Computed values

crystal, symmetry, case, theory, remark, calculated optical energy gap [eV], experiment
Tl3VS4, I-43m, on the r2SCAN+rVV10 structure, "G0W0 and the Bethe-Salpeter equation, for the lowest exciton, which may be dark or indirect", -, 2.63, optical gap = 1.8 eV (optical transmittance edge)
silver orthovanadate (Ag3VO4), C2/c, on the r2SCAN structure, "r2SCAN with independent particles and HSE06's gap, where absorption reaches 1 per μm", "by direct transitions alone, 0.59 eV above the indirect gap", 2.63, -